Computed values

crystal  space group  theory  result
Ba3NSe  C2/c  r2SCAN+rVV10  cell volume per atom 35.8 A^3/atom
BaRhSn3  I4mm  r²SCAN  Ba 5p orbital occupancy per atom 6.0; mean energy of the filled barium 5p states measured from the Fermi level -13.53 eV; Rh 4d orbital occupancy per atom 8.6; mean energy of the filled rhodium 4d states measured from the Fermi level -2.27 eV; Sn 5s orbital occupancy per atom 1.5; mean energy of the filled tin 5s states measured from the Fermi level -7.10 eV
Rb3Cr2SnBr9  P-3m1  r2SCAN+U+rVV10  EFG Vzz (Cr) -0.09 ×10²¹ V/m²; Cr-site field-gradient asymmetry parameter 0.00; size of the Cr NMR quadrupolar coupling CQ 0.335 MHz; maximum chromium nuclear quadrupole resonance (NQR) frequency 0.167 MHz; EFG Vzz (Sn) -1.30 ×10²¹ V/m²; Sn-site field-gradient asymmetry parameter 0.00
SeS2  C2  r2SCAN+rVV10  EFG Vzz (Se) -64.1 ×10²¹ V/m²; Se-site field-gradient asymmetry parameter 0.32; EFG Vzz (S) -24.5 ×10²¹ V/m²; S-site field-gradient asymmetry parameter 0.55; size of the S NMR quadrupolar coupling CQ 41.2 MHz; maximum sulfur nuclear quadrupole resonance (NQR) frequency 21.6 MHz
La4AgSiN  No. 63  r²SCAN  ρλ along the worst axis 328 ×10⁻¹⁶ Ω m²
NaBN2H6  No. 14  r²SCAN  elastic stiffness C44 14.0 GPa; elastic stiffness C55 10.5 GPa; elastic stiffness C66 7.5 GPa; elastic stiffness C15 2.1 GPa; elastic stiffness C25 -2.9 GPa; elastic stiffness C35 -7.5 GPa
Ca4PdN2  No. 63  r²SCAN  electron effective mass along [010] 0.43 m_e; conduction-band effective mass along a 0.76 m_e; effective electron mass in the c direction 1.5 m_e
K4MnNp3O12  Im-3m  r2SCAN+U  minimum Np–O interatomic distance 1.96 Å; minimum Mn–O interatomic distance 2.25 Å; minimum K–O interatomic distance 2.98 Å